rev-vdW-DF2//r²SCAN+rVV10 gives the reaction O-[C3H9Si]* + Hf(NMe2)4 → O-Hf(NMe2)3* + [C3H9Si]NMe2 (Hf(NMe2)4 = tetrakis(dimethylamido)hafnium) at a full inhibitor layer of (dimethylamino)trimethylsilane (bound by SiMe3(NMe2) + H* → SiC3H9* + C2H7N; 2.7 per nm²), less one molecule per cell, on amorphous Al2O3 with 7.2 OH per nm² (1.11 nm² cell) (remark: not checked against measurements; one patch of a glass that a learned potential made; the slab has a lower form) a transition-state energy relative to the separated reactants of 0.44 eV, an activation energy from the adsorbed state of 1.35 eV, an energy change of reaction from isolated reactants to adsorbed products of -0.49 eV and a ΔE_rxn (separated reactants → separated products) of -0.40 eV.
RPBE//rev-vdW-DF2 predicts that the reaction SiCl3CH3* → CH3* + SiCl3* on Si-terminated TaSi2(10-12) has a TS energy vs. gas-phase reactant of 2.16 eV.
optB88-vdW//rev-vdW-DF2 gives the reaction CH3CCH* → CH2CCH* + H* on Mo(111) (remark: not checked against measurements) a reaction energy with each species adsorbed separately of -0.36 eV.
RPBE//rev-vdW-DF2 predicts that Si-terminated hexagonal MoSi₂(101̄1) with adsorbed H₂O (remark: the same calculation in rev-vdW-DF2 missed its lab check) has an adsorbate binding energy (negative = attractive) of -0.02 eV.
LAK on r²SCAN geometries predicts that an O atom (bonded to 2 In and 1 Zn; 3.09 Å from the defect) at an O vacancy (charge 0; the missing O was bonded to 3 In and 2 Zn; nearest metals In at 1.5 Å, Zn at 2.2 Å, Zn at 2.3 Å, In at 2.6 Å and In at 2.6 Å) in amorphous In-Zn oxide (In:Zn = 1:5) (remark: such values missed their lab check; a learned potential made the glass; the sign means little, as η is near 1) has a C_Q(¹⁷O) of 4.54 MHz.
PBEsol + Boltzmann transport with a constant mean free path predicts that B33 PdZr (geometry optimized at the r²SCAN level, axis convention a < c < b) (remark: not checked against measurements; the lattice has imaginary phonons at 295 K in one or more functionals) has an orbital contribution to the transverse MR ratio (3-axis avg., B·λ = 100 T·nm) of 1.3 %, an orbital contribution to the transverse MR ratio (3-axis avg., B·λ = 1000 T·nm) of 37 %, an ordinary (orbital) longitudinal magnetoresistance averaged over three axes at a field–mean-free-path product of 100 T nm of 0.61 % and an ordinary (orbital) longitudinal magnetoresistance averaged over three axes at a field–mean-free-path product of 1000 T nm of 17 %.
scalar-relativistic r²SCAN gives an isolated pair of neutral Cd and Re atoms (lowest electronic state found, positive if the Re end is positive) a dipole moment μ at an interatomic distance of 0.4 Å of -0.44 D, a dipole moment μ at an interatomic distance of 0.45 Å of 1.96 D, a dipole moment μ at an interatomic distance of 0.5 Å of 2.19 D, a dipole moment μ at an interatomic distance of 0.6 Å of 0.48 D, a dipole moment μ at an interatomic distance of 0.7 Å of 1.42 D and a dipole moment μ at an interatomic distance of 0.8 Å of 0.77 D.
r²SCAN gives an In atom (bonded to 5 O; 3.73 Å from the defect) at interstitial H (charge -1; as H on metal; nearest metals Zn at 1.7 Å, Zn at 1.7 Å, Ga at 3.3 Å, Zn at 3.5 Å and In at 3.7 Å) in low-density non-crystalline InGaZnO₄ (mass density 5.53 g/cm³) (remark: not checked against measurements; a learned potential made the glass; usually not the lowest form at this charge; without the cell's charged background, about 0.2 eV higher per unit of positive charge; with the core hole its sign may differ) an initial-state ΔBE(In 1s) vs. the In mean in the defect-free film of -0.15 eV and a ΔEB(In 1s, initial state) with respect to the same site in the defect-free cell of -0.01 eV.